DFT results

Compound & Symmetry & System & Method & Remark & Result \\
\hline
orthorhombic CuNi & Pmma & - & r²SCAN & - & electronic density of states near the Fermi level (within about 0.2 eV) 1.061 states/eV per atom; average electron speed at the Fermi level 2.453 10⁵ m/s \\
TiMoS4 & R3m & -1.6% uniaxial strain along [1-100] & HSE06+D3(BJ) & - & electronic density of states near the Fermi level (within about 0.2 eV) 0.130 states/eV per atom; total energy per atom referenced to zero strain 2.744 meV/atom; axial stress under uniaxial loading (tensile positive) -3.243 GPa \\
CuZn2Ge & P63/mmc & - & LDA & - & electronic density of states near the Fermi level (within about 0.2 eV) 0.304 states/eV per atom \\
trigonal Zr$_{2}$SSe$_{2}$Te & P3m1 & - & rVV10 & - & electronic density of states near the Fermi level (within about 0.2 eV) 0.209 states/eV per atom \\
tetragonal SnCu$_{2}$Ti & P4/mmm & - & PBEsol & - & electronic density of states near the Fermi level (within about 0.2 eV) 0.721 states/eV per atom; average electron speed at the Fermi level 3.273 10⁵ m/s; ħω_p (directional average) 4.168 eV; ab-plane unscreened plasma frequency 4.100 eV; unscreened plasma frequency along c 4.301 eV; product of resistivity and electron mean free path, averaged over directions 10.64 10⁻¹⁶ Ω m² \\
rhombohedral GaHf$_{2}$Si$_{3}$ & R$\bar{3}$m & - & HSE06 & - & electronic density of states near the Fermi level (within about 0.2 eV) 0.448 states/eV per atom \\
tetragonal Ni$_{2}$PdPtSi$_{2}$ & P4mm & - & SCAN & - & electronic density of states near the Fermi level (within about 0.2 eV) 0.152 states/eV per atom \\
tetragonal CuPdPtHf & I$\bar{4}$m2 & - & HSE06 & - & electronic density of states near the Fermi level (within about 0.2 eV) 0.305 states/eV per atom; average electron speed at the Fermi level 6.661 10⁵ m/s \\
ScPdCu & Cmcm & - & HSE06 & - & electronic density of states near the Fermi level (within about 0.2 eV) 0.534 states/eV per atom \\
Pd3Zn & Pmmm & - & vdW-DF-cx & doubtful: the average over energy may be far from the value at the Fermi level itself, and can even change the other way & electronic density of states near the Fermi level (within about 0.2 eV) 0.937 states/eV per atom \\
TiTaCo2Si2 & Amm2 & -3.6% biaxial strain in the (010) plane & r²SCAN & - & electronic density of states near the Fermi level (within about 0.2 eV) 0.764 states/eV per atom; total energy per atom referenced to zero strain 12.97 meV/atom; mean in-plane stress σ$_{∥}$ (positive = tensile) -3.483 GPa \\
trigonal Nb$_{2}$TaS$_{2}$Se$_{4}$ & P3m1 & - & vdW-DF3-opt1 & - & electronic density of states near the Fermi level (within about 0.2 eV) 0.581 states/eV per atom \\
cubic NbO & Pm$\bar{3}$m & [111] axis strained by +1%, remaining dimensions unchanged & r²SCAN & - & electronic density of states near the Fermi level (within about 0.2 eV) 0.337 states/eV per atom; total energy per atom referenced to zero strain 1.599 meV/atom; axial stress under uniaxial loading (tensile positive) 4.092 GPa \\
cubic Co$_{2}$Si & Fm$\bar{3}$m & +2% biaxial strain parallel to (001), zero out-of-plane strain & r2SCAN+rVV10 & - & electronic density of states near the Fermi level (within about 0.2 eV) 1.276 states/eV per atom; average electron speed at the Fermi level 2.876 10⁵ m/s; spin polarization around the Fermi energy -66.36 %; max. atomic spin moment m$_{s}$ 0.632 μB; total energy per atom referenced to zero strain 11.54 meV/atom; mean in-plane stress σ$_{∥}$ (positive = tensile) 7.472 GPa \\
hexagonal CoTlCl$_{3}$ & P6$_{3}$/mmc & -2.4% biaxial strain parallel to (10$\bar{1}$0), zero out-of-plane strain & TM & - & electronic density of states near the Fermi level (within about 0.2 eV) 0.431 states/eV per atom; spin polarization around the Fermi energy 13.59 %; max. atomic spin moment m$_{s}$ 2.208 μB \\
tetragonal InZnSc$_{2}$ & P4/mmm & strained +6.75% in shear between [100] and [001] & HSE06 & - & electronic density of states near the Fermi level (within about 0.2 eV) 0.506 states/eV per atom; average electron speed at the Fermi level 4.171 10⁵ m/s; total energy per atom referenced to zero strain 23.04 meV/atom; stress in shear 5.270 GPa \\
rhombohedral ScCdS$_{2}$ & R$\bar{3}$m & - & SCAN & - & electronic density of states near the Fermi level (within about 0.2 eV) 0.691 states/eV per atom; average electron speed at the Fermi level 2.972 10⁵ m/s \\
rhombohedral BiAuTe$_{2}$ & R$\bar{3}$m & - & GAM & - & electronic density of states near the Fermi level (within about 0.2 eV) 0.357 states/eV per atom; average electron speed at the Fermi level 5.822 10⁵ m/s; elastic stiffness constant C$_{11}$ 46.45 GPa; elastic stiffness constant C$_{12}$ 38.72 GPa; elastic stiffness constant C$_{13}$ 27.01 GPa; elastic stiffness constant C$_{33}$ 54.55 GPa \\
cubic GaMgNiRu & F$\bar{4}$3m & lattice parameters set to RuNiZnGa values & rVV10 & - & electronic density of states near the Fermi level (within about 0.2 eV) 0.414 states/eV per atom; average electron speed at the Fermi level 5.380 10⁵ m/s; max. atomic spin moment m$_{s}$ 0.000 μB \\
HfCu2Si2 & I4/mmm & - & revTPSS & - & electronic density of states near the Fermi level (within about 0.2 eV) 0.263 states/eV per atom \\
orthorhombic SnAg$_{3}$ & - & -1% biaxial strain parallel to (001) & SCAN+rVV10 & - & electronic density of states near the Fermi level (within about 0.2 eV) 0.260 states/eV per atom; total energy per atom referenced to zero strain 1.658 meV/atom; mean in-plane stress σ$_{∥}$ (positive = tensile) -1.490 GPa \\
rhombohedral VTi$_{3}$C$_{3}$N & R3m & - & rMS-RPBEl & - & electronic density of states near the Fermi level (within about 0.2 eV) 0.317 states/eV per atom \\
Co3Al2Ge & Cmmm & on the lattice of Co3Ga2Ge & r2SCAN+rVV10 & - & electronic density of states near the Fermi level (within about 0.2 eV) 0.318 states/eV per atom; spin polarization around the Fermi energy 39.75 %; max. atomic spin moment m$_{s}$ 0.692 μB \\
trigonal Ti$_{2}$N & P$\bar{3}$m1 & strained +3.6% in shear between [11$\bar{2}$0] and [1$\bar{1}$00] & MS-B86bl & - & electronic density of states near the Fermi level (within about 0.2 eV) 0.941 states/eV per atom; average electron speed at the Fermi level 2.367 10⁵ m/s; total energy per atom referenced to zero strain 6.815 meV/atom; stress in shear 5.622 GPa \\